With SevenNet-0 (machine-learned potential), we obtain for a neutral titanium antisite on the ruthenium site (site 2 of 3) in tetragonal Ti₃Ta₂NbRu₆ (I4mm, No. 107) (24-atom cell, μi = μi(pure element)) a formation enthalpy of 0.9 eV.